Simulation summary

HSE06 predicts that $\mathrm{Pt_{i}}$ in Ge (germanium) (zero net charge) (remark: from a small supercell, whose images affect the defect strongly) has a Pt–Ge interatomic distance (6 closest Ge neighbours) of 2.50 Å.